First-principles data

Formula, Symmetry, Case, Functional, Result
Ag3PO4, "C2/c, monoclinic", +1% biaxial strain parallel to (010), DFT (LDA), calculated minimum direct band gap 0.806 eV
InSe, -, "freestanding sheet, strained -1.5% along both in-plane axes", PBE+D3(BJ)+SOC, m_e* 0.18 m0
fluorite-type Ga2Au, -, -, PET-MAD-S 1.6 (machine-learned potential), modulus of rigidity (Hill average) 18.90 GPa; Young's modulus E in the Hill approximation 52.91 GPa; elastic stiffness constant C11 102.2 GPa; elastic stiffness constant C12 80.70 GPa; elastic stiffness constant C44 27.59 GPa; Poisson's ratio ν_H in the Hill approximation 0.400
Co3LaB4O12, "R32, rhombohedral", +2% biaxial strain parallel to (0001), DFT (PBEsol), out-of-plane strain normal to (0001) -2.259 %